{"compound": "amorphous InGaZnO4", "system": "O atom (bonded to 1 In, 1 Ga and 2 Zn; 2.63 Å from the defect) at an O vacancy holding one H (charge -1; as H on metal; the missing O was bonded to 3 In and 1 Zn; nearest metals Zn at 1.5 Å, Zn at 1.7 Å, Zn at 1.8 Å, Zn at 2.4 Å and Zn at 3.2 Å)", "method": "HSE06 on r²SCAN geometries", "remark": "such values missed their lab check; a learned potential made the glass; metals trap two of the electrons, and in HSE06 such forms are almost never as stable as charge +1; includes a lasting rearrangement of the glass", "nuclear quadrupole coupling constant C_Q of ¹⁷O [MHz]": -3.90}